Simulation summary

Compound  Symmetry  Case  observed  Method  Remark  Result
Ge4 Mo3 Si4 Ta1  Pm  Ga-on-Si substitution (next to 3 Ge, 3 Mo, 2 Si and 1 Ta), x_Ga = 25%  -  OFR2  -  density of states within about 0.4 eV of the Fermi energy 0.399 states/eV per atom
Ni1 Si1  Pmmn  -  -  N12  -  density of states within about 0.4 eV of the Fermi energy 0.296 states/eV per atom
Ca2 Pt3 Sb1  R-3m  neutral Sb-on-Pt antisite, 24-atom supercell  -  DFT-PBEsol  -  density of states within about 0.4 eV of the Fermi energy 0.397 states/eV per atom
alpha-ThSi2-type LaGe2  -  Al-on-Ge substitution, 1/20 substitution  -  DFT (LDA)  -  density of states within about 0.4 eV of the Fermi energy 0.408 states/eV per atom
Si4 Y3  Cmcm  Ga-on-Si substitution (next to 3 Si and 6 Y), x_Ga = 12.5%  -  DFT-HSE06  -  density of states within about 0.4 eV of the Fermi energy 0.355 states/eV per atom
Ag1 Zn2 Zr1  P4/mmm  W-on-Zr substitution, 1/8 substitution  -  DFT-HSE06  -  density of states within about 0.4 eV of the Fermi energy 0.405 states/eV per atom
Au1 Mg2 Sn1  P4/mmm  Ni-on-Au substitution, 1/8 substitution  -  DFT-HSE06  doubtful  density of states within about 0.4 eV of the Fermi energy 0.282 states/eV per atom
Au1 Ge1 Zn1  F-43m  Al-on-Zn substitution, 1/8 substitution  -  DFT-HSE06  -  density of states within about 0.4 eV of the Fermi energy 0.241 states/eV per atom
Ge2 Ni1 Si2 Ti3  Pm  vanadium-on-Ti substitution (6-fold site), 1/12 substitution  -  DFT-PBEsol  -  density of states within about 0.4 eV of the Fermi energy 0.583 states/eV per atom
Ge4 Si1 Sn7  P3m1  neutral missing Sn atom (site 7 of 7), 36-atom supercell  -  HSE03  -  density of states within about 0.4 eV of the Fermi energy 0.228 states/eV per atom
Si2 Ta1 Zr2  P4/mbm  Bi-on-Si substitution, x_Bi = 25%  -  r²SCAN+SOC  doubtful: the average over energy may be far from the value at the Fermi level itself, and can even change the other way  density of states within about 0.4 eV of the Fermi energy 0.407 states/eV per atom
Nb1 Ru2 Zr1  P4/mmm  neutral Nb-on-Ru antisite, 32-atom supercell  -  DFT-PBEsol  -  density of states within about 0.4 eV of the Fermi energy 0.784 states/eV per atom
Ag4 Pd1 Sr1  F-43m  La-on-Sr substitution, 1/4 substitution  -  optB88-vdW  doubtful: the average over energy may be far from the value at the Fermi level itself, and can even change the other way  density of states within about 0.4 eV of the Fermi energy 0.339 states/eV per atom
B4 Ru1 U1  Cmmm  -  -  DFT-PBEsol  -  density of states within about 0.4 eV of the Fermi energy 0.923 states/eV per atom
C5 Hf1 Mo1 Zr3  R3m  -  -  BEEF-vdW  -  density of states within about 0.4 eV of the Fermi energy 0.248 states/eV per atom
Sr2Ir2GaGe  P4mm  -  -  OFR2  -  density of states within about 0.4 eV of the Fermi energy 0.489 states/eV per atom
Al10 Cu1 Pt1 W4  Fmmm  Ge-on-Al substitution (next to 6 Al, 1 Cu, 1 Pt and 4 W), 1/20 substitution  -  DFT-r2SCAN  -  density of states within about 0.4 eV of the Fermi energy 0.241 states/eV per atom
Ge2 Sb1 Sc4  I-42d  -  -  optB88-vdW  -  density of states within about 0.4 eV of the Fermi energy 0.774 states/eV per atom
Ag6 Ca2 Zn1  P-3m1  Ni-on-Ag substitution, 1/18 substitution  -  r²SCAN+rVV10  -  density of states within about 0.4 eV of the Fermi energy 0.374 states/eV per atom
Al2 La1 Ni1 Rh1  Cmme  Ir-on-Rh substitution, 1/6 substitution  -  DFT-r2SCAN  -  density of states within about 0.4 eV of the Fermi energy 0.599 states/eV per atom
ordered Zr0.5Ti0.5CuSi2  P4mm  neutral missing Si atom (next to 4 Si, 2 Ti and 2 Zr), 32-atom supercell  -  HSE12s  -  density of states within about 0.4 eV of the Fermi energy 0.349 states/eV per atom
Pt4 S4 Se6 Ti1  P3m1  -  -  HSE12s  -  density of states within about 0.4 eV of the Fermi energy 0.092 states/eV per atom
Al2 Cu1 Pt1 Ru2  P4/mmm  Zn-on-Pt substitution, 1/4 substitution  -  DFT-HSE06  -  density of states within about 0.4 eV of the Fermi energy 0.487 states/eV per atom
Fe4GaSn2Ge  I4mm  -  -  DFT-r2SCAN  -  density of states within about 0.4 eV of the Fermi energy 0.542 states/eV per atom
TaS2  R-3m  Zn substituting for Ta, 12.5% Zn  -  r²SCAN+SOC  doubtful  density of states within about 0.4 eV of the Fermi energy 0.357 states/eV per atom
tetrataenite (NiFe)  -  -  Fe0.5Ni0.5 (alloy, Fm-3m): ordered moment = 2.6 μB (for Fe, neutron diffraction and magnetometry)  DFT-PBEsol  -  density of states within about 0.4 eV of the Fermi energy 0.833 states/eV per atom; spin polarization near E_F -20.74 %; largest local magnetic moment (spin contribution) 2.565 μB
Zr2Ag3PdSn2  Pn-3m  -  -  mBEEF  -  density of states within about 0.4 eV of the Fermi energy 0.420 states/eV per atom
O1 Se3 Zn2  Pn-3m  -  -  DFT-r2SCAN  -  density of states within about 0.4 eV of the Fermi energy 0.650 states/eV per atom
Ca2 Cu1 P2 Pd1  P-6m2  neutral missing Ca atom, 24-atom supercell  -  OFR2  -  density of states within about 0.4 eV of the Fermi energy 0.452 states/eV per atom
Cr1 Fe1 Mn1 Ni5  Immm  -  -  DFT-PBEsol  doubtful  density of states within about 0.4 eV of the Fermi energy 0.892 states/eV per atom; spin polarization near E_F -26.68 %; Voigt–Reuss–Hill shear modulus 110.7 GPa; isotropic Young's modulus in the Voigt–Reuss–Hill (VRH) scheme 281.8 GPa; highest Gamma-point phonon wavenumber of the calculated cell 309.8 cm⁻¹; largest local magnetic moment (spin contribution) 2.853 μB
Cu1 Ge2 Mn1 Y1  I-4m2  neutral missing Cu atom, 25-atom supercell  -  DFT-PBEsol  -  density of states within about 0.4 eV of the Fermi energy 0.601 states/eV per atom; spin polarization near E_F -15.81 %; total spin magnetic moment of the cell 15.21 μB; largest local magnetic moment (spin contribution) 3.000 μB
Al3 Ni1 Pt1 Rh1  P4mm  -  -  LAK  -  density of states within about 0.4 eV of the Fermi energy 0.377 states/eV per atom